DFT results

When C8H2Mn2O6 (R-3) is calculated with r2SCAN+rVV10, the gap slope with pressure is -190 meV/GPa, the theoretical gap slope with log volume is 4.17 eV, the theoretical least direct gap slope with log volume is 4.17 eV, the log moment slope with log volume is 0.02 and the hydrostatic bulk modulus is 21.9 GPa.

When bismuth platinate pyrochlore is calculated with DFT (r2SCAN), the mean Bader basin volume (Bi) is 16.7 Å³, the mean Bader basin volume (Pt) is 13.1 Å³ and the mean Bader basin volume (O) is 11.7 Å³.